Relaxed structures from a DFT study of Cd on Zn's site at the perfect basal screw dislocation in ZnO (P63mc)

They can include metastable forms and reference structures, such as a clean host or a free molecule. Learned potentials proposed many of the starting structures, and made any amorphous part.

The defect in the perfect supercell (CdO288Zn287, charge +2), relaxed in r2SCAN:
576
Lattice="16.8108 -15.6338 0 16.8108 15.6338 0 0 0 12.941" pbc="T T T"
O 18.68 -13.477 -0.001
Zn 14.943 -13.038 -0.001
O 14.942 -11.059 0
O 20.564 -11.021 0
Zn 13.073 -10.434 0.001
Zn 18.679 -10.441 0.001
O 13.074 -8.456 0
O 18.679 -8.454 0
O 24.283 -8.455 0
Zn 9.341 -7.831 0
Zn 14.939 -7.821 -0.001
Zn 20.546 -7.83 -0.001
O 9.343 -5.853 0
O 26.15 -5.851 0.001
O 14.942 -5.844 0
O 20.547 -5.849 0.001
Zn 7.474 -5.228 0.001
Zn 13.074 -5.222 0.001
Zn 18.679 -5.224 0.001
Zn 24.284 -5.221 0.001
O 7.475 -3.25 0
O 13.076 -3.244 0
O 18.679 -3.245 0
O 24.281 -3.244 0
O 29.88 -3.246 0
Zn 3.773 -2.664 0
Zn 9.343 -2.621 0
Zn 14.944 -2.619 0
Zn 20.546 -2.618 0
Zn 26.148 -2.619 0
O 3.925 -0.705 0
O 9.354 -0.643 0
O 14.946 -0.64 0
O 20.546 -0.64 0
O 26.145 -0.64 0
O 31.749 -0.639 0.001
Cd 1.873 -0.022 0.001
Zn 7.485 -0.018 0.001
Zn 13.079 -0.014 0.001
Zn 18.679 -0.013 0.001
Zn 24.278 -0.013 0.001
Zn 29.877 -0.014 0.001
O 7.473 1.963 -0.001
O 13.076 1.965 -0.001
O 18.678 1.965 0
O 24.28 1.966 0
O 29.886 1.965 0
Zn 3.77 2.638 -0.001
Zn 9.341 2.591 -0.001
Zn 14.944 2.593 -0.001
Zn 20.545 2.592 -0.001
Zn 26.148 2.592 -0.001
O 9.339 4.57 0
O 14.943 4.571 0
O 20.546 4.571 0
O 26.151 4.57 0
Zn 7.473 5.2 0.001
Zn 13.074 5.194 0.001
Zn 18.679 5.199 0.001
Zn 24.283 5.194 0.001
O 13.072 7.172 0
O 18.679 7.178 0
O 24.285 7.172 0
Zn 9.34 7.804 0
Zn 14.94 7.793 0
Zn 20.546 7.806 0
O 14.936 9.77 0.001
O 20.545 9.788 0.001
Zn 13.072 10.409 0.001
Zn 18.679 10.423 0.001
O 18.68 12.417 0
Zn 14.939 13.012 0
O 15.874 -13.666 1.621
Zn 17.727 -12.996 1.644
O 12.14 -11.062 1.618
O 17.736 -11.021 1.632
Zn 15.865 -10.419 1.62
Zn 21.489 -10.419 1.627
O 10.274 -8.458 1.618
O 15.872 -8.443 1.618
O 21.484 -8.443 1.621
Zn 12.141 -7.83 1.618
Zn 17.745 -7.83 1.616
Zn 23.353 -7.824 1.617
O 6.545 -5.859 1.619
O 12.143 -5.851 1.618
O 17.745 -5.849 1.618
O 23.35 -5.847 1.618
Zn 10.275 -5.226 1.619
Zn 15.878 -5.223 1.619
Zn 21.481 -5.223 1.617
Zn 27.083 -5.225 1.619
O 4.685 -3.267 1.635
O 10.277 -3.248 1.618
O 15.878 -3.244 1.618
O 21.48 -3.244 1.617
O 27.08 -3.246 1.618
Zn 6.547 -2.623 1.622
Zn 12.143 -2.618 1.618
Zn 17.745 -2.618 1.617
Zn 23.347 -2.618 1.618
Zn 28.948 -2.62 1.619
O 6.585 -0.646 1.634
O 12.148 -0.64 1.619
O 17.746 -0.64 1.618
O 23.345 -0.64 1.618
O 28.944 -0.641 1.617
Zn 4.725 -0.012 1.644
Zn 10.281 -0.014 1.619
Zn 15.879 -0.013 1.618
Zn 21.478 -0.013 1.618
Zn 27.077 -0.013 1.618
Zn 32.638 -0.012 1.647
O 4.676 1.967 1.617
O 10.275 1.965 1.618
O 15.877 1.965 1.617
O 21.479 1.966 1.617
O 27.082 1.965 1.617
Zn 6.547 2.595 1.619
Zn 12.142 2.591 1.617
Zn 17.745 2.592 1.616
Zn 23.346 2.592 1.617
Zn 28.949 2.593 1.616
O 6.541 4.573 1.62
O 12.141 4.569 1.618
O 17.745 4.571 1.617
O 23.348 4.57 1.618
Zn 10.274 5.198 1.617
Zn 15.878 5.197 1.619
Zn 21.48 5.197 1.617
Zn 27.083 5.198 1.618
O 10.272 7.176 1.617
O 15.878 7.176 1.619
O 21.481 7.176 1.616
Zn 12.14 7.802 1.617
Zn 17.745 7.806 1.616
Zn 23.352 7.797 1.617
O 12.139 9.78 1.618
O 17.745 9.787 1.616
Zn 15.867 10.391 1.619
Zn 21.487 10.392 1.626
O 15.855 12.366 1.62
Zn 17.726 12.969 1.647
O 0.839 -0.705 1.773
O 18.678 -13.666 3.236
Zn 14.935 -13.039 3.239
O 14.939 -11.061 3.237
O 20.547 -11.059 3.236
Zn 13.071 -10.435 3.237
Zn 18.683 -10.419 3.245
O 13.074 -8.456 3.236
O 24.283 -8.456 3.236
O 18.681 -8.443 3.239
Zn 9.34 -7.832 3.235
Zn 14.94 -7.825 3.238
Zn 20.549 -7.82 3.238
O 9.343 -5.854 3.236
O 26.149 -5.852 3.236
O 14.943 -5.847 3.237
O 20.547 -5.843 3.237
Zn 7.475 -5.228 3.238
Zn 13.075 -5.223 3.236
Zn 18.678 -5.223 3.236
Zn 24.282 -5.223 3.237
O 7.48 -3.251 3.24
O 29.876 -3.251 3.238
O 13.077 -3.245 3.235
O 18.678 -3.244 3.235
O 24.28 -3.245 3.236
Zn 3.738 -2.621 3.236
Zn 9.346 -2.621 3.237
Zn 14.944 -2.618 3.235
Zn 20.546 -2.619 3.235
Zn 26.148 -2.619 3.236
O 3.738 -0.639 3.234
O 9.359 -0.643 3.242
O 14.947 -0.64 3.236
O 20.545 -0.64 3.235
O 26.144 -0.641 3.235
Zn 13.08 -0.013 3.236
Zn 18.679 -0.013 3.235
Zn 24.278 -0.013 3.235
Zn 29.858 -0.011 3.245
O 7.477 1.968 3.238
O 13.076 1.965 3.235
O 18.678 1.966 3.234
O 24.28 1.965 3.234
O 29.879 1.967 3.236
Zn 3.736 2.596 3.232
Zn 9.345 2.594 3.236
Zn 14.944 2.592 3.234
Zn 20.546 2.593 3.234
Zn 26.148 2.592 3.234
O 9.342 4.572 3.236
O 14.943 4.57 3.235
O 20.546 4.572 3.235
O 26.15 4.57 3.235
Zn 7.475 5.2 3.238
Zn 13.075 5.195 3.235
Zn 18.678 5.197 3.235
Zn 24.282 5.196 3.236
O 13.073 7.174 3.235
O 18.677 7.176 3.234
O 24.284 7.174 3.237
Zn 9.34 7.804 3.235
Zn 14.941 7.796 3.237
Zn 20.548 7.793 3.237
O 14.938 9.774 3.24
O 20.55 9.77 3.241
Zn 13.072 10.405 3.237
Zn 18.683 10.391 3.244
Zn 14.934 13.01 3.239
O 31.714 -0.647 3.261
Zn 1.868 -0.011 3.283
Zn 7.497 -0.01 3.252
O 18.689 12.366 3.252
O 15.876 -13.671 4.852
Zn 17.742 -13.037 4.855
O 12.139 -11.062 4.854
O 17.744 -11.06 4.854
Zn 15.876 -10.434 4.854
Zn 21.482 -10.433 4.854
O 10.274 -8.458 4.853
O 15.877 -8.456 4.853
O 21.481 -8.455 4.854
Zn 12.14 -7.83 4.853
Zn 17.742 -7.824 4.855
Zn 23.349 -7.829 4.853
O 6.539 -5.853 4.854
O 12.143 -5.852 4.854
O 23.348 -5.85 4.853
O 17.744 -5.846 4.855
Zn 10.275 -5.226 4.854
Zn 15.877 -5.221 4.855
Zn 21.481 -5.221 4.855
Zn 27.082 -5.226 4.854
O 4.674 -3.246 4.855
O 10.279 -3.248 4.855
O 15.878 -3.243 4.853
O 21.479 -3.243 4.854
O 27.078 -3.248 4.854
Zn 6.542 -2.621 4.853
Zn 12.145 -2.62 4.854
Zn 17.746 -2.618 4.852
Zn 23.347 -2.618 4.853
Zn 28.946 -2.621 4.855
O 0.924 -0.648 4.882
O 6.543 -0.641 4.855
O 12.15 -0.641 4.855
O 17.747 -0.639 4.853
O 23.344 -0.64 4.852
O 28.933 -0.643 4.86
Zn 4.677 -0.013 4.855
Zn 10.286 -0.012 4.859
Zn 15.88 -0.013 4.853
Zn 21.477 -0.013 4.852
Zn 27.07 -0.013 4.856
Zn 32.681 -0.019 4.858
O 4.67 1.966 4.851
O 10.277 1.966 4.854
O 15.878 1.965 4.852
O 21.479 1.965 4.851
O 27.079 1.966 4.853
Zn 6.538 2.594 4.853
Zn 12.144 2.593 4.853
Zn 17.745 2.591 4.851
Zn 23.346 2.591 4.851
Zn 28.946 2.594 4.855
O 6.538 4.572 4.853
O 12.142 4.57 4.854
O 17.745 4.57 4.853
O 23.349 4.569 4.853
Zn 10.275 5.198 4.854
Zn 15.877 5.193 4.854
Zn 21.481 5.194 4.854
Zn 27.082 5.198 4.854
O 10.273 7.176 4.853
O 15.876 7.171 4.854
O 21.482 7.172 4.855
Zn 12.141 7.802 4.853
Zn 17.743 7.795 4.854
Zn 23.349 7.802 4.853
O 12.138 9.779 4.855
O 17.741 9.773 4.857
Zn 15.876 10.405 4.855
Zn 21.483 10.409 4.855
O 15.875 12.383 4.853
Zn 17.744 13.009 4.857
O 18.682 -13.663 6.47
Zn 14.94 -13.044 6.47
O 14.943 -11.065 6.471
O 20.547 -11.06 6.471
Zn 13.075 -10.436 6.471
Zn 18.68 -10.432 6.471
O 13.076 -8.457 6.47
O 18.678 -8.454 6.47
O 24.282 -8.456 6.47
Zn 9.339 -7.831 6.47
Zn 14.942 -7.829 6.47
Zn 20.546 -7.827 6.47
O 9.341 -5.853 6.471
O 14.944 -5.851 6.471
O 26.148 -5.852 6.471
O 20.547 -5.849 6.471
Zn 7.473 -5.225 6.471
Zn 13.076 -5.225 6.471
Zn 18.68 -5.22 6.471
Zn 24.281 -5.224 6.471
O 7.476 -3.247 6.471
O 13.079 -3.247 6.471
O 18.679 -3.243 6.471
O 24.278 -3.246 6.471
O 29.883 -3.249 6.471
Zn 3.736 -2.621 6.47
Zn 9.343 -2.62 6.47
Zn 14.945 -2.617 6.47
Zn 20.546 -2.616 6.471
Zn 26.145 -2.62 6.471
O 3.742 -0.64 6.471
O 9.345 -0.641 6.471
O 14.949 -0.639 6.471
O 20.546 -0.638 6.471
O 26.137 -0.642 6.471
O 31.74 -0.644 6.471
Zn 1.876 -0.007 6.471
Zn 7.478 -0.013 6.471
Zn 13.083 -0.013 6.471
Zn 18.678 -0.013 6.471
Zn 24.273 -0.013 6.471
Zn 29.877 -0.015 6.471
O 7.473 1.966 6.47
O 13.078 1.965 6.47
O 18.678 1.965 6.47
O 24.278 1.965 6.47
O 29.883 1.964 6.47
Zn 3.739 2.595 6.47
Zn 9.34 2.593 6.47
Zn 14.945 2.59 6.47
Zn 20.546 2.59 6.47
Zn 26.145 2.594 6.47
O 9.34 4.571 6.471
O 14.943 4.568 6.471
O 20.547 4.567 6.471
O 26.148 4.571 6.471
Zn 7.473 5.199 6.471
Zn 13.076 5.197 6.471
Zn 18.68 5.193 6.471
Zn 24.281 5.198 6.471
O 13.074 7.175 6.471
O 18.681 7.171 6.471
O 24.283 7.176 6.47
Zn 9.339 7.803 6.47
Zn 14.942 7.801 6.47
Zn 20.548 7.801 6.47
O 14.94 9.779 6.471
O 20.548 9.779 6.471
Zn 13.073 10.407 6.471
Zn 18.679 10.403 6.471
O 18.683 12.379 6.471
Zn 14.94 13.012 6.471
O 15.876 -13.671 8.088
Zn 17.742 -13.037 8.084
O 12.139 -11.062 8.087
O 17.744 -11.059 8.087
Zn 15.876 -10.434 8.088
Zn 21.482 -10.433 8.088
O 10.273 -8.458 8.087
O 15.877 -8.455 8.088
O 21.481 -8.455 8.087
Zn 12.14 -7.83 8.087
Zn 17.742 -7.824 8.085
Zn 23.349 -7.829 8.088
O 6.539 -5.853 8.088
O 12.143 -5.852 8.088
O 23.348 -5.85 8.089
O 17.744 -5.846 8.088
Zn 10.275 -5.226 8.088
Zn 15.877 -5.221 8.088
Zn 21.481 -5.221 8.088
Zn 27.082 -5.226 8.089
O 4.674 -3.246 8.087
O 10.279 -3.248 8.086
O 15.878 -3.243 8.088
O 21.479 -3.243 8.088
O 27.078 -3.248 8.088
Zn 6.542 -2.621 8.088
Zn 12.145 -2.62 8.087
Zn 17.746 -2.618 8.089
Zn 23.347 -2.618 8.088
Zn 28.946 -2.621 8.086
O 0.924 -0.648 8.06
O 6.543 -0.641 8.087
O 12.15 -0.641 8.087
O 17.747 -0.639 8.089
O 23.344 -0.64 8.09
O 28.933 -0.643 8.081
Zn 4.677 -0.013 8.088
Zn 10.285 -0.012 8.084
Zn 15.88 -0.013 8.09
Zn 21.477 -0.013 8.09
Zn 27.07 -0.013 8.086
Zn 32.681 -0.019 8.085
O 4.67 1.966 8.089
O 10.277 1.966 8.086
O 15.878 1.965 8.088
O 21.479 1.965 8.089
O 27.079 1.966 8.087
Zn 6.538 2.594 8.087
Zn 12.144 2.593 8.087
Zn 17.745 2.591 8.088
Zn 23.346 2.591 8.088
Zn 28.946 2.594 8.085
O 6.538 4.572 8.088
O 12.142 4.57 8.088
O 17.745 4.57 8.089
O 23.349 4.569 8.088
Zn 10.275 5.198 8.088
Zn 15.877 5.193 8.088
Zn 21.481 5.194 8.088
Zn 27.082 5.198 8.088
O 10.273 7.176 8.088
O 15.876 7.171 8.087
O 21.483 7.172 8.086
Zn 12.141 7.802 8.088
Zn 17.743 7.795 8.086
Zn 23.349 7.802 8.087
O 12.138 9.779 8.088
O 17.741 9.773 8.085
Zn 15.876 10.405 8.089
Zn 21.483 10.409 8.088
O 15.875 12.383 8.089
Zn 17.744 13.009 8.084
O 18.678 -13.666 9.704
Zn 14.935 -13.039 9.7
O 14.939 -11.061 9.704
O 20.547 -11.059 9.706
Zn 13.071 -10.435 9.705
Zn 18.683 -10.418 9.697
O 13.074 -8.456 9.705
O 24.283 -8.456 9.705
O 18.681 -8.443 9.701
Zn 9.34 -7.832 9.705
Zn 14.94 -7.825 9.702
Zn 20.548 -7.82 9.702
O 9.343 -5.854 9.705
O 26.149 -5.852 9.707
O 14.943 -5.847 9.705
O 20.547 -5.843 9.705
Zn 7.475 -5.228 9.705
Zn 13.075 -5.223 9.706
Zn 18.678 -5.223 9.707
Zn 24.282 -5.223 9.706
O 7.48 -3.251 9.701
O 29.876 -3.251 9.704
O 13.077 -3.245 9.706
O 18.678 -3.244 9.706
O 24.28 -3.245 9.706
Zn 3.738 -2.621 9.705
Zn 9.346 -2.621 9.704
Zn 14.944 -2.618 9.706
Zn 20.546 -2.619 9.706
Zn 26.148 -2.619 9.706
O 3.738 -0.639 9.708
O 9.359 -0.643 9.7
O 14.947 -0.64 9.706
O 20.546 -0.64 9.707
O 26.144 -0.641 9.707
O 31.714 -0.647 9.681
Zn 1.868 -0.011 9.66
Zn 7.497 -0.01 9.691
Zn 13.08 -0.013 9.706
Zn 18.679 -0.013 9.708
Zn 24.278 -0.013 9.707
Zn 29.858 -0.011 9.697
O 7.477 1.968 9.701
O 13.076 1.965 9.705
O 18.678 1.966 9.706
O 24.28 1.965 9.706
O 29.879 1.967 9.704
Zn 3.736 2.596 9.707
Zn 9.345 2.594 9.704
Zn 14.944 2.592 9.706
Zn 20.546 2.593 9.706
Zn 26.148 2.592 9.706
O 9.342 4.572 9.705
O 14.943 4.57 9.707
O 20.546 4.572 9.707
O 26.15 4.57 9.706
Zn 7.475 5.2 9.704
Zn 13.075 5.196 9.707
Zn 18.678 5.197 9.707
Zn 24.282 5.196 9.706
O 13.073 7.174 9.706
O 18.677 7.175 9.707
O 24.284 7.174 9.704
Zn 9.34 7.804 9.705
Zn 14.941 7.796 9.703
Zn 20.548 7.793 9.703
O 14.938 9.774 9.702
O 20.551 9.77 9.701
Zn 13.072 10.405 9.706
Zn 18.683 10.391 9.7
O 18.689 12.366 9.69
Zn 14.934 13.01 9.702
O 0.839 -0.705 11.169
O 15.874 -13.666 11.32
Zn 17.727 -12.996 11.296
O 12.14 -11.062 11.324
O 17.736 -11.021 11.31
Zn 15.865 -10.419 11.322
Zn 21.489 -10.419 11.315
O 10.274 -8.458 11.323
O 15.872 -8.443 11.322
O 21.484 -8.443 11.319
Zn 12.141 -7.83 11.322
Zn 17.745 -7.83 11.324
Zn 23.353 -7.824 11.323
O 6.545 -5.859 11.323
O 12.143 -5.851 11.323
O 17.745 -5.849 11.324
O 23.35 -5.847 11.324
Zn 10.275 -5.226 11.324
Zn 15.878 -5.223 11.323
Zn 21.481 -5.223 11.325
Zn 27.083 -5.225 11.324
O 4.685 -3.267 11.307
O 10.277 -3.248 11.323
O 15.878 -3.244 11.323
O 21.48 -3.244 11.324
O 27.08 -3.246 11.323
Zn 6.547 -2.623 11.319
Zn 12.143 -2.618 11.323
Zn 17.745 -2.618 11.324
Zn 23.347 -2.618 11.323
Zn 28.948 -2.62 11.322
O 6.584 -0.646 11.308
O 12.148 -0.64 11.323
O 17.746 -0.64 11.324
O 23.345 -0.64 11.324
O 28.944 -0.641 11.325
Zn 4.725 -0.012 11.299
Zn 10.281 -0.014 11.323
Zn 15.879 -0.013 11.325
Zn 21.478 -0.013 11.325
Zn 27.077 -0.013 11.325
Zn 32.638 -0.012 11.296
O 4.676 1.967 11.323
O 10.275 1.965 11.322
O 15.877 1.965 11.323
O 21.479 1.966 11.323
O 27.082 1.965 11.323
Zn 6.547 2.595 11.32
Zn 12.142 2.591 11.322
Zn 17.745 2.592 11.323
Zn 23.346 2.592 11.323
Zn 28.949 2.593 11.324
O 6.541 4.573 11.322
O 12.141 4.569 11.323
O 17.745 4.571 11.325
O 23.348 4.57 11.323
Zn 10.274 5.198 11.325
Zn 15.878 5.197 11.324
Zn 21.48 5.197 11.325
Zn 27.083 5.198 11.324
O 10.272 7.176 11.323
O 15.878 7.176 11.322
O 21.481 7.176 11.325
Zn 12.14 7.802 11.323
Zn 17.745 7.806 11.324
Zn 23.352 7.797 11.323
O 12.139 9.78 11.324
O 17.745 9.787 11.327
Zn 15.867 10.391 11.324
Zn 21.487 10.392 11.317
O 15.855 12.367 11.322
Zn 17.726 12.97 11.294
